Within MS0, the point defect V_Re^0 in double perovskite LiLa2ReO6 (supercell size: 40 atoms, reference: pure elements) (remark: doubtful: it includes the strain energy of another functional's geometry) is found to have an E_f of 1.29 eV.
Within HSE06, the point defect Ag_Rh in tetragonal intermetallic ScRh2Ni in P4/mmm (site fraction 1/16) (remark: doubtful: it includes the strain energy of another functional's geometry) is found to have a substitution energy E_sub of 0.97 eV.
Within PBEsol, the point defect V_O^0 in double perovskite Ba2CoReO6 (supercell size: 40 atoms, reference: pure elements) (remark: not the ground state; doubtful) is found to have an E_f of 4.59 eV.
The point defect Li_Mg in orthorhombic MgPt3O6 (magnesium platinum oxide) in Cmmm (site fraction 1/4) was studied in PBEsol, where its substitution energy E_sub equals 2.10 eV.
Fe12CoNi3 in Pm-3m was studied in r2SCAN, where its average DOS within approximately ±0.4 eV of the Fermi level equals 0.578 states/eV per atom, its near-EF spin polarization equals -52.61 %, its shear modulus (VRH average) equals 102.0 GPa, its isotropic Young's modulus in the Voigt–Reuss–Hill (VRH) scheme equals 260.2 GPa, its maximum atom-resolved spin moment equals 3.027 μB and its orbital magnetic moment of the most magnetic element equals 0.048 μB.
Within PBEsol, the tetragonal intermetallic Pd4NiAl5 (110) surface in P4/mmm (4.2-Å-thick slab) is found to have an average DOS within approximately ±0.2 eV of the Fermi level of 0.538 states/eV per atom.
monoclinic CaPb2SnTe3S in Pm was studied in HSE06, where its harmonic average of the effective mass of holes over crystal directions equals 0.152 m0 and its formation energy referenced to the P2/m phases of CaPb2SnTe4 and CaPb2SnS4 equals 34.96 meV/atom.
The point defect Mo_W^0 (next to 8 W) in tetragonal intermetallic TaW5Mo2 in I4/mmm (supercell size: 32 atoms, reference: pure elements) was studied in r2SCAN+SOC, where its E_f equals 0.03 eV.